First-principles data

crystal & symmetry & system & functional & remark & result \\
\hline
short-circuited capacitor of wurtzite Al0.67Sc0.33N (0001) between a Mo(110) bottom electrode and a W(110) top electrode & - & 8 cation planes thick, ordered alloy with zigzag chains of the rarer cation, bcc Mo and bcc W strained to fit the film, abrupt single-domain model, polarized toward the top interface & r2SCAN+rVV10 & not checked against measurements & normal component of the electric field within the film (negative if directed against the polarisation) 2.4 MV/cm \\
Ca/Sn co-doped rocksalt GaN with 16.7% Ca and 16.7% Sn on the cation sites & - & stress-free, one quasi-random Ga32Ca8Sn8N48 cell & LDA & not checked against measurements & a-axis lattice parameter 4.455 Å \\
amorphous phase of WO3 & - & reaction W-O + H2 → W-H + H-O of one molecule with one W-O bond, mean over 3 typical bonds & r2SCAN on r2SCAN+rVV10 geometries & barely checked against measurements; a learned potential made the glass; its cells are open ones, with large voids; probably about 0.2 eV too low, to judge by coupled cluster on molecules; the search is unsure in glasses with a metal; reducing the cations instead may be far more favourable; at some sites the attacked bond doesn't fully break & energy of the activated complex relative to the free gas and the bare glass 1.81 eV \\
Ga2O3 (amorphous) & - & O atom (bonded to 3 Ga; 2.94 Å from the defect) at interstitial H (charge +1; as a hydroxyl; nearest metals Ga at 2.4 Å, Ga at 2.5 Å, Ga at 3.0 Å, Ga at 3.1 Å and Ga at 3.2 Å) & HSE06 on r2SCAN geometries & such values missed their lab check; a learned potential made the glass & ¹⁷O NMR quadrupolar coupling parameter C_Q 5.86 MHz \\
germanium monovacancy near the interface of GeO2 with the (001) face of germanium & - & 2.1 Å into the Ge from interface 1, at a site bonded to 4 Ge & HSE06 & one site in one model; the defect moves or rebonds away from this site; this method missed its lab check & A_iso(73Ge) of the atom with the highest spin population, q = -1 -217.6 MHz \\
an extra Ir atom in amorphous SiO2 with one OH group to six Si & - & charge 0, mean over cells & HSE06 on r2SCAN geometries & not checked against measurements; the glass is a bond-switching model; a lower path may be missing & migration energy barrier to a distance of 10 Å, referenced to the lowest site 2.51 eV \\
Mg-doped SiGe (F-43m, 6.25% of Ge sites substituted, 1.5×10²¹ cm⁻³) & - & ordered alloy, periodic array of neutral dopants, at the undoped r2SCAN lattice, site symmetry -43m & r2SCAN & not checked against measurements & mean bond distance between the magnesium atom and its first neighbours 2.542 Å; Mg displacement from the substitutional site 0.00 Å; mean undoped-host bond length at the substitution site 2.402 Å \\
HfZrO4 & Cmmm & Re on Zr's site & r2SCAN & - & minimum Re–O interatomic distance in charge state -1 2.07 Å; displacement of Re from the lattice site in charge state -1 0.00 Å; minimum Re–O interatomic distance in charge state -2 2.07 Å; displacement of Re from the lattice site in charge state -2 0.19 Å; minimum Re–O interatomic distance in charge state -3 2.06 Å; displacement of Re from the lattice site in charge state -3 0.25 Å \\
α-Al2O3 & R-3c & nearest-neighbor Y_{Al}–Y_{Al} pair, charge +1, spin 1/2, about C1 symmetry, nucleus: O with 4 Al at 1.86 to 1.99 Å, 2.57 Å from the atom with the most spin & PBEsol on HSE06 geometries & - & isotropic hyperfine parameter a for ¹⁷O -4.25 MHz; uniaxial hyperfine constant b of the oxygen-17 nucleus (A∥ = a + 2b) -11.1 MHz; oxygen-17 quadrupole coupling constant (QCC) 1.50 MHz; integrated spin magnetization in the atom's Voronoi volume 0.068 electrons \\
4H-SiC & P63mc & nearest-neighbor B_{C}–Mg_{Si} pair, on the quasi-cubic site of C and the quasi-cubic site of Si, net spin 1 μB at charge +2 and 2 μB at charge +1 & HISS & it has rearranged away from the named sites; one charge is never the lowest (negative U); the same atoms are lower as another defect & total mass-weighted distortion ΔQ (+2/+1) 1.57 amu^½ Å; largest atomic displacement between the +2 and +1 charge states 0.18 Å \\
reaction [Ce(H2O)8]³⁺ + P2O7⁴⁻ = [Ce(P2O7)(H2O)6]⁻ + 2 H2O in water & - & ligand, in any protonation state: pyrophosphate & LC-ωPBE-D3(BJ)/SMD//B3LYP-D4 with no outer waters & the same calculation in ωB97M-V/SMD missed its lab check; the method's mean absolute error on like measurements is 10.4 log units & decadic logarithm of the complexation constant at 25 °C 30.9 \\
CoAl & Pm-3m & Ar trapped at a vacancy of Co, Ar next to 8 Al and 6 Co, including the vacancy's formation, Ar taken from Ar gas, removed Co referred to the pure element & PBEsol on rescaled r2SCAN geometries & not checked against measurements; run without spin, though r2SCAN would give the crystal moments & solution energy without ZPE correction 8.74 eV; dissolution energy with r2SCAN zero-point correction 8.78 eV \\